Simulation summary

## Mg₂GeO₄ [I-42d], (001) in-plane biaxial strain of -3%
DD-r²SCANH results
calculated band gap: 7.04 eV
observed: Mg2GeO4 (spinel, Fd-3m): optical gap 5.1 eV (film, spectroscopic ellipsometry)

## FePt6Pd [I4/mmm]
PBEsol results
density: 18.96 g/cm³
mean distance to the nearest neighbour: 2.742 Å
lattice constant a: 5.488 Å
lattice constant c: 7.749 Å
mean distance from the Pd site to its 12 nearest neighbours: 2.743 Å

## Ni₄Sn [R-3m], fixed Cu₄Sn cell
TM results
magnetic moment: 0.41 μB per atom

## Sc₄Ag₂LiAl [R-3m]
HSE06 results
remark: doubtful: differences from other cells or methods may come from unequal k-meshes, smearings or other settings
elastic constant C44: 33.99 GPa

## Hf₃Te₂Se [R32]
LDA results
formation energy: -0.93 eV per atom

## Fe₃Pt₄Ga [Pmmm]
LDA results
magnetic moment: 1.17 μB per atom

## Hf₂Si [I4/mcm]
BEEF-vdW results
volume: 18.7 Å³ per atom

## Co4AgCu [Amm2]
r2SCAN results
bulk modulus: 162 GPa

## Pt3Cu3Al2 [Pmmm]
PBEsol results
elastic Debye temperature: 357.5 K

## MoAu3 [I4/mmm]
r2SCAN results
volume: 17.4 Å³ per atom

## BaSrIn₄O₈ [Pm], at 8 GPa
DD-RSH-CAM results
calculated smallest direct gap: 5.261 eV

## In₂Ge₃S₃Te₃ [R3m]
r²SCAN+SOC results
remark: doubtful: it includes the strain energy of another functional's geometry
formation energy: -0.23 eV per atom

## LaCoBi₂ [P4/nmm]
PBEsol results
volume: 25.1 Å³ per atom

## Pb₅MgSe₆ [C2/m]
EV93 results
calculated band gap: 1.24 eV

## CuGeBiSe [R3m]
r2SCAN results
density of states within about 0.2 eV of the Fermi level: 0.102 states/eV per atom

## Sn4Ge4SeSTe6 [Pm], -1% biaxial strain in the (001) plane
r2SCAN results
volume: 28.8 Å³ per atom

## ScIn3S6 [R32], R32 order with 50% unlike pairs
PET-MAD-S 1.6 (machine-learned potential) results
volume: 22.1 Å³ per atom

## YAg₂Ga₂ [I4/mmm], at 5 GPa
HSE06 results
density of states within about 0.2 eV of the Fermi level: 0.379 states/eV per atom

## NbMoSn₂S₈ [C2/m]
r2SCAN results
density of states within about 0.4 eV of the Fermi level: 0.427 states/eV per atom

## Zn₅CdSnO₈ [Immm]
PBEsol+D3(BJ) results
formation energy: -1.46 eV per atom

## Li₂TlCl₅ [I4mm]
HSE06 results
remark: doubtful: two programs disagree under PBEsol
lattice constant c: 12.95 Å

## TiCr₂NbO₈ [C222]
AM05 results
remark: doubtful: it includes the strain energy of another functional's geometry
formation energy: -2.47 eV per atom

## NbFeGa₅ [P4/mmm]
r2SCAN results
formation energy: -0.14 eV per atom

## Mg2AgAlTe4 [I-42m], -0.5% biaxial strain in the (100) plane
PET-OMAD-S (machine-learned potential) results
volume: 31.5 Å³ per atom